1. K₂NbBiO₆ (potassium niobium bismuth oxide) [Fm3̄m]: PBEsol (remark: doubtful: it includes the strain energy of another functional's geometry) formation energy from the elements -1.91 eV/atom